Computed values

Q: What does a mean-field microkinetic model on optB88-vdW//rev-vdW-DF2 (worse than guessing on published processes) give for thermal ALD of MoSi2 on Si-terminated hexagonal MoSi2(10-11) from Mo(N(CH3)2)4, then SiH3CH3 (doses: 10 Pa for 2 s then 100 Pa for 10 s, with 5 s purges) (remark: this model missed its lab check; growth from the precursor alone may be false; the model has no sink for the precursor's carbon, so any that stays limits growth; saturation is unsure, as dense layers rebuild the surface; unlimited, CVD-like growth from an endless supply of gas, off the film's composition, with solid MoC favoured; the precursor alone deposits more if its residues can form a compound; not yet steady)?
A: The net per-cycle Mo growth at 300 °C is 300 atoms/nm² and the net per-cycle Si growth at 300 °C is 0.28 atoms/nm².